diamond cubic Si (Fd3̄m, No. 227), complex of Sn at a substitutional site and the F interstitial, charge 0, spin 1/2, about Cs symmetry, nucleus: Si with 4 Si at 2.33 to 2.36 Å, 5.42 Å from the atom with the most spin, mean of 2 alike
functional: HSE06
remark: this charge is never the stable one; probably depends on the cell's size; the isotropic part lacks core polarization
smallest-magnitude principal value of the ²⁹Si hyperfine tensor: -36.7 MHz
intermediate-magnitude principal value of the ²⁹Si hyperfine tensor: -37.0 MHz
²⁹Si A-tensor eigenvalue of greatest magnitude: -42.1 MHz

4H-SiC, complex of As replacing Si and a Si vacancy defect, 4H polytype, charge -2, spin 1/2, on the quasi-cubic site of Si and the quasi-cubic site of Si, about C1 symmetry, nucleus: Si with 4 C at 1.83 to 1.90 Å, 1.83 Å from the atom with the most spin
functional: HSE06
remark: the isotropic part lacks core polarization
smallest-magnitude principal value of the ²⁹Si hyperfine tensor: 33.0 MHz
intermediate-magnitude principal value of the ²⁹Si hyperfine tensor: 33.4 MHz
²⁹Si A-tensor eigenvalue of greatest magnitude: 35.7 MHz